{"compound": "hexagonal Co", "space_group": "#194", "system": "randomly distributed P_Co substitutional defects, defect-to-lattice-site ratio 6.2:100, initial spin moments aligned parallel", "method": "DFT-PBEsol", "typical nearest-neighbor distance d(P–P) [Å]": 3.34, "typical separation of P from its nearest Co neighbour [Å]": 2.32, "typical nearest-neighbor distance d(Co–Co) [Å]": 2.41}